Computed values

C$_{2}$N$_{4}$O$_{4}$S$_{3}$ (space group C2/c), pressure: 1.5 GPa; r2SCAN+rVV10; hole conductivity effective mass (directional harmonic mean): 2.436 m₀
Mg$_{4}$HfTiO$_{8}$ (space group P$\bar{1}$); PBEsol; hole conductivity effective mass (directional harmonic mean): 0.869 m₀
CsLuCl$_{2}$Br$_{2}$ (space group R3m), pressure: 2 GPa; r2SCAN; hole conductivity effective mass (directional harmonic mean): 1.493 m₀
ordered In$_{0.4}$Ga$_{0.6}$P (space group Imm2), +1.6% (100) biaxial strain, out-of-plane dimension fixed; r2SCAN; hole conductivity effective mass (directional harmonic mean): 0.223 m₀; strain energy per atom: 6.726 meV per atom; avg. in-plane stress (+ = tension): 2.912 GPa
BiIn2YTe6 (space group Cm); r2SCAN+D3(BJ) (remark: doubtful); hole conductivity effective mass (directional harmonic mean): 0.380 m₀
C$_{10}$H$_{8}$I$_{2}$N$_{2}$Pt (space group C2/c), pressure: 0.5 GPa; r2SCAN+D3(BJ) (remark: doubtful); hole conductivity effective mass (directional harmonic mean): 2.692 m₀
Cu$_{2}$CrS$_{4}$ (space group I$\bar{4}$2m); rev-vdW-DF2 (remark: doubtful: the gap is so narrow that the bands may be inverted); hole conductivity effective mass (directional harmonic mean): 0.742 m₀
ScAuV$_{2}$O$_{7}$ (space group C2); r2SCAN-L (remark: doubtful); hole conductivity effective mass (directional harmonic mean): 2.219 m₀